Computed values

r²SCAN+rVV10 gives YBiO₂Se [Cmcm, No. 63] a hole eff. mass (directional harmonic avg.) of 0.628 m_e and an alloy formation enthalpy from the I4/mmm parent compounds Bi₂O₂Se and Y₂O₂Se of 8.756 meV atom⁻¹.

HSE06 predicts that Hf₂PSe [R3m, No. 160] has an average DOS within approximately ±0.4 eV of the Fermi level of 0.478 states/eV per atom.

PBEsol predicts that Cs2NH5 [Cm] has a hole eff. mass (directional harmonic avg.) of 1.105 m_e, a G_H of 3.99 GPa, an E_VRH of 10.53 GPa, a ν_H of 0.318 and a longitudinal sound speed in the polycrystalline material of 2.218 km s⁻¹.

BEEF-vdW gives intermetallic Zr₆AgGa [Pm3̄, No. 200] a volume of 21 Å³/atom.

HSE06 predicts that Ba₂TeH₂ (100) [I4/mmm, No. 139] (13.0 Å thick layer) has an ionization energy of 2.7 eV.

PBEsol predicts that a copper-on-hafnium substitution (CuHf) in orthorhombic-II HfO₂ (site fraction 1/16) has a M_tot per cell of 1.056 μ_B and a max. atomic spin moment m_s of 0.536 μ_B.

r²SCAN gives LaScTi₂O₆ (lanthanum scandium titanium oxide) [R3, No. 146] a unit-cell parameter a of 5.469 Å, a lattice parameter c of 14.04 Å, a density of 5.146 g cm⁻³, a ⟨d_NN⟩ of 2.062 Å and an average distance between Ti and its 6 nearest neighbours of 2.075 Å.

LDA gives Mg₂Pt₅As₂ (magnesium platinum arsenide) [P4/mmm, No. 123] (remark: doubtful: it includes the strain energy of another functional's geometry) a formation energy from the elements of -0.4 eV atom⁻¹.

PET-OMAD-S+D3(BJ) (machine-learned potential) gives BeZnTe₂ (beryllium zinc telluride) [I4̄2d, No. 122] (remark: without LO-TO splitting) a top zone-centre optical mode of 510 1/cm.

MS1 predicts that a tellurium-on-phosphorus substitution (TeP) in CuPS [Pnma, No. 62] (site fraction 1/8) has an average DOS within approximately ±0.4 eV of the Fermi level of 0.131 states/eV per atom.

When undoped CaO (Fm-3m) is measured, the band gap is 7.0 eV. revM11 predicts that a platinum-on-calcium substitution (PtCa) in CaO (calcium oxide) (site fraction 1/16) has a computed largest eigenvalue gap in the neighborhood of the Fermi level of 8.278 eV, a computed electronic gap between occupied and empty levels of 8.278 eV, a M_tot per cell of 2 μ_B and a max. atomic spin moment m_s of 1.437 μ_B.

DD-r²SCANH predicts that a selenium-on-sulfur substitution (SeS) (next to 2 Au) in LaAuS₂ (lanthanum gold sulfide) [Pc, No. 7] (site fraction 1/16) has a computed largest eigenvalue gap in the neighborhood of the Fermi level of 3.062 eV and a computed electronic gap between occupied and empty levels of 3.062 eV.

r²SCAN+D3(BJ)-ATM gives a neutral Ti vacancy in TiAl2Cl8 [C2/c] (44-atom cell, from the pure elements) (remark: doubtful: it includes the strain energy of another functional's geometry) a formation energy E_f of 2.2 eV.

r²SCAN predicts that a rhodium-on-magnesium substitution (RhMg) in orthorhombic MgSiN₂ (site fraction 1/8) has a M_tot per cell of 1 μ_B and a max. atomic spin moment m_s of 0.616 μ_B.

When BaAg2GeS4 (tetragonal, I-42m) is measured, the band gap is 2.12 eV. r²SCANh gives BaAg₂GeS₄ [I222, No. 23] a computed largest eigenvalue gap in the neighborhood of the Fermi level of 1.681 eV and a computed electronic gap between occupied and empty levels of 1.681 eV.

PBEsol gives the (10-11) surface of Ge5Si [P-62m] (8.8 Å film, hydrogen-capped) a conduction band minimum below the vacuum level of 3.3 eV.

vdW-DF3-opt1 predicts that intermetallic Sc₃Pt₂Al (100) [Immm, No. 71] (5.3 Å thick layer) has a work function of 3.8 eV.

r²SCAN+D3(BJ)-ATM predicts that a two-dimensional (2D) nanosheet of HfP₂O₆F₂ [P3̄m1, No. 164] (N = 2 layers) has an ionization energy of 8.3 eV.

HSE06 predicts that intermetallic Ta₄Co₅ (100) [I4/mmm, No. 139] (4.0 Å thick layer) (remark: doubtful: it includes the strain energy of another functional's geometry) has a specific surface energy of 1.9 J/m².

r²SCAN predicts that a (110)-oriented film of intermetallic MnFe₃PtPd (~8 Å thick, indexed on the ordered crystal's axes, outermost Mn replaced by Ni) has a net magnetization of 2.1 Bohr magnetons per atom.

HSE06 gives a (110) slab of Sc₆Se₅ (scandium selenide) [C2/m, No. 12] (10.8 Å thick layer) an average DOS within approximately ±0.2 eV of the Fermi level of 0.416 states/eV per atom.

HSE06 predicts that H-type La2Si2O7 [P-1] has a computed largest eigenvalue gap in the neighborhood of the Fermi level of 6.862 eV and a computed electronic gap between occupied and empty levels of 6.862 eV.

PET-OMat-S (machine-learned potential) gives a cadmium-on-indium substitution (CdIn) in a sheet of InGaSeTe (site fraction 1/9) a substitution energy of 0.5 eV.

PBEsol predicts that UNCl [P4/nmm, No. 129] (remark: doubtful) has an average DOS within approximately ±0.4 eV of the Fermi level of 1.605 states/eV per atom and a spin polarisation in the vicinity of the Fermi level of 94.08 %.

MACE-MPA-0 (machine-learned potential) predicts that a (100) slab of Ca₄FeO₅ (calcium iron oxide) [I4/m, No. 87] (14.7 Å thick layer) has a specific surface energy of 1.0 J/m².

PBEsol predicts that the (100) surface of BaIr2GaSn [P4/nmm] (8.9 Å film) has an average DOS within approximately ±0.2 eV of the Fermi level of 0.532 states/eV per atom.

PBEsol+DMFT predicts that a tungsten-on-hafnium substitution (W_Hf) (site 3 of 3) in Hf₆VCN₆ [I4/mmm, No. 139] (16.7% W doping) has a largest local d moment surviving at long times in the paramagnet of 0.497 μ_B and a largest instantaneous d-shell magnetic moment of 1.863 μ_B.

r²SCAN+SOC gives a neutral Al-on-Sc antisite (next to 8 Sc and 4 Sn) in Sc6AlSn [P4/mmm] (32-atom cell) an average DOS within approximately ±0.4 eV of the Fermi level of 1.304 states/eV per atom.

LDA predicts that the (100) surface of Nb2Co2In [P4/mbm] (7.0 Å film) (remark: doubtful: it includes the strain energy of another functional's geometry) has a specific surface energy of 2.4 J/m².

Measurements on Sn2S3 (Pnma) find an electron affinity of 3.56 eV (single crystal, 300 K, XPS and IPES). rSCAN gives a two-dimensional (2D) nanosheet of Sn₂S₃ (tin sulfide) [P2₁/m, No. 11] (N = 2 layers) a conduction band minimum below the vacuum level of 4.7 eV.

PBEsol gives BeZn₃S₄ (beryllium zinc sulfide) [P4̄3m, No. 215] a hole eff. mass (directional harmonic avg.) of 0.453 m_e, a G_H of 40.21 GPa, an E_VRH of 103.9 GPa, an elastic constant C11 of 117.4 GPa, an elastic constant C12 of 65.86 GPa and an elastic constant C44 of 54.19 GPa.

PET-OMAD-S (machine-learned potential) predicts that MgAlInTe₄ (magnesium aluminum indium telluride) [Ama2, No. 40] has a formation energy from the elements of -0.5 eV atom⁻¹.